NbCoAl5 (space group No. 123) by PET-OMat-S (machine-learned potential) -> atomic volume 16 Å^3/atom
Cd2Zn5S5Se2 (space group No. 160), neutral O at an interstitial site (O(i)), supercell size: 42 atoms by DFT-HSE06 -> calculated largest spacing between adjacent energy levels near the Fermi level 2.377 eV, calculated occupied-unoccupied gap 2.377 eV
Ca2Rh4NiB4 (space group No. 69), Zr incorporated on the Ca sublattice (Zr(Ca)), 1-in-8 replacement by vdW-DF2 -> DOS near E_F (about ±0.4 eV) 0.258 states/eV per atom
hcp titanium, substitutional Pt dopant (Pt(Ti)), 1-in-36 replacement by DFT-r2SCAN -> DOS near E_F (about ±0.4 eV) 1.173 states/eV per atom